Calculated properties

compound	theory	remark	desorption rate constant at 200 °C, log10(k/s⁻¹)	desorption rate constant at 300 °C, log10(k/s⁻¹)	desorption rate constant at 400 °C, log10(k/s⁻¹)
cyclo[CH(CH(CH3)2)CH2CH2CH(CH3)CH2CH2] adsorbed on Ru(10-15)	detailed balance with unit sticking on optB88-vdW//rev-vdW-DF2	the same calculation in rev-vdW-DF2 missed its lab check on binding energies	1.9	4.6	6.4
NH3 on Co(0001)	detailed balance with unit sticking on rev-vdW-DF2	this method missed its lab check on binding energies	6.8	8.2	9.2
H2* on the Mo/N-terminated β-Mo2N(001) surface	detailed balance with unit sticking on r2SCAN+rVV10//rev-vdW-DF2	the same calculation in rev-vdW-DF2 missed its lab check on binding energies	8.4	9.5	10.3
WO2Cl2 adsorbed on W(110)	detailed balance with unit sticking on rev-vdW-DF2	this method missed its lab check on binding energies; a pose with a barely broken bond is lower; some starts fell apart, so it may be short-lived	-25.0	-17.5	-12.3